First-principles data

At the PBEsol ΔSCF on r²SCAN+rVV10 geometries level, a surface Pt atom (bonded to 9 Pt, and to Cl of the adsorbate; level with the adsorbate-free surface's top heavy atom; one of 5 alike) beside the adsorbed product of the step MoOCl4 → MoOCl3* + Cl* on clean (111) surface of platinum (surface coverage 0.94 nm⁻²) (remark: its lab check passed, but had no case like this; the program warned about the relaxation's electronic state; the product may have lower forms) shows a Pt 4f7/2 binding energy (referenced to the Fermi level, calibrated to one measured line) of 70.94 eV and a Pt 4f7/2 binding energy shift relative to the substrate peak of -0.12 eV.